Ba2AuNiSb2 [P-6m2] was studied in r²SCAN, where its energy of formation equals -0.86 eV per atom.
Within HSE06, UCuC2 [P4/nmm] is found to have a density of states within about 0.2 eV of the Fermi level of 0.305 states/eV per atom, a spin polarisation near the Fermi level of 2.44 % and a largest spin moment on one atom of 1.364 μB.
Within MS-B86bl, Cs2NbBr6 [C2/m] is found to have a density of states within about 0.2 eV of the Fermi level of 1.289 states/eV per atom.
Ba3FeSn2O9 [P-3m1] (-0.8% [11-20] uniaxial strain) was studied in r²SCAN, where its density of states within about 0.4 eV of the Fermi level equals 0.106 states/eV per atom, its spin polarisation near the Fermi level equals 84.30 %, its largest spin moment on one atom equals 3.510 μB, its energy relative to the unstrained cell equals 0.602 meV/atom and its uniaxial stress, positive in tension equals -1.600 GPa.
BaMgZn2 [R3m] was studied in r²SCAN, where its density equals 4.419 g/cm³ and its mean distance to the nearest neighbour equals 2.872 Å.
Within r²SCAN, La6C2InSb [Fm-3m] is found to have a density of 6.386 g/cm³, a mean distance to the nearest neighbour of 2.826 Å, a lattice constant a of 10.44 Å and a mean distance from the In site to its 12 nearest neighbours of 3.691 Å.
Within r²SCAN, ZrNbInC [P-3m1] is found to have an energy of formation of -0.70 eV per atom.
WMo3SSe7 [Pm] was studied in rev-vdW-DF2, where its volume equals 20.2 Å³ per atom.
Within LDA, HgScAu [Cmcm] is found to have a computed band gap of 0.00 eV.
ordered InAs0.25Sb0.75 [I-42m] was studied in SOGGA, where its volume equals 32.6 Å³ per atom.
Within PBEsol+DMFT, SrCrO2 [P4/mmm] (on the lattice of SrCuO2) is found to have a largest lasting moment of a d shell in the paramagnet of 3.783 μB and a largest instantaneous moment of a d shell of 3.863 μB.
Sc3NiZn2 [P4/mmm] was studied in r²SCAN, where its computed band gap equals 0.00 eV.
Within GFN1-xTB (tight binding), In2PAs [P-4m2] is found to have a transverse speed of sound in a polycrystal of 1.922 km/s and an elastic Debye temperature of 214.1 K.
Within OFR2, La2Au6Al [P-3m1] is found to have a computed band gap of 0.00 eV.
Hf5Cr [Cmmm] was studied in SevenNet-0 (machine-learned potential) (remark: doubtful: it relaxed to a cell whose proportions differ from the given one's by over 8%), where its shear modulus (Hill average) equals 20.61 GPa, its Young's modulus (Hill average) equals 58.56 GPa, its Poisson's ratio (Hill average) equals 0.421, its longitudinal speed of sound in a polycrystal equals 3.436 km/s, its transverse speed of sound in a polycrystal equals 1.271 km/s and its elastic Debye temperature equals 157.0 K.
Within PBEsol+DMFT, VNiAs [Pnma] ([100] axis strained by +3%, remaining dimensions unchanged) is found to have a largest lasting moment of a d shell in the paramagnet of 0.342 μB, a largest instantaneous moment of a d shell of 1.958 μB and a mass enhancement of the quasiparticles of 1.389.
Within GGA-PBEsol, AgCuCl6 [R-3] (under an applied pressure of 1.5 GPa) is found to have a volume of 20.4 Å³ per atom.
CoPtPd5 [R3m] was studied in MACE-MPA-0 (machine-learned potential), where its volume equals 14.9 Å³ per atom.
Within MACE-MPA-0 (machine-learned potential), Co2AlSn2 [P-3m1] is found to have a shear modulus (Hill average) of 60.09 GPa, a Young's modulus (Hill average) of 156.4 GPa, an elastic constant C11 of 204.6 GPa, an elastic constant C12 of 99.67 GPa, an elastic constant C13 of 85.19 GPa and an elastic constant C33 of 232.2 GPa.
CdSnBr6 [R-3] was studied in GGA-PBEsol, where its volume equals 29.1 Å³ per atom.
Ta3NbCo8Ga4 [Pm-3m] (ferromagnetic (111) sheets with alternating magnetization) was studied in GGA-PBEsol, where its net moment equals 0.00 μB per atom.
Within HSE06+D3(BJ), TaNb3S5Te3 [P3m1] is found to have a density of states within about 0.4 eV of the Fermi level of 0.559 states/eV per atom.
Within SevenNet-l3i5 (machine-learned potential), MnPt7 [Cmmm] is found to have a volume of 15.3 Å³ per atom.
Pd2AgCu3 [I4/mmm] was studied in AM05 (remark: doubtful: it includes the strain energy of another functional's geometry), where its energy of formation equals -0.07 eV per atom.